Computed values

At the MACE-MPA-0 (machine-learned potential) level, CoPtGeSi (P21) shows a formation energy of -0.33 eV/atom.
According to MACE-MPA-0 (machine-learned potential), TiNbMo₂ (Imm2) has a formation energy of -0.12 eV/atom.
At the TPSS level, K₄Na₄Si₃GeAs₈ (C2) (remark: doubtful: it includes the strain energy of another functional's geometry) shows a formation energy of -0.41 eV/atom.
According to DFT (PBEsol), Sc4InN5 (R-3m) has a formation energy of -1.64 eV/atom.
At the DFT (PBEsol) level, Mn₂CoNi (P4/mmm) shows a formation energy of 0.04 eV/atom.
According to DFT (LDA), ScNbSi4 (Amm2) (remark: doubtful: it includes the strain energy of another functional's geometry) has a formation energy of -0.59 eV/atom.
According to DFT (LDA), B₂Nb₂SO₇ (Cm) (remark: doubtful: it includes the strain energy of another functional's geometry) has a formation energy of -2.55 eV/atom.
According to DFT (PBEsol), Al₃GaAs₄ (P4̄3m) (remark: doubtful: it includes the strain energy of another functional's geometry) has a formation energy of -0.40 eV/atom.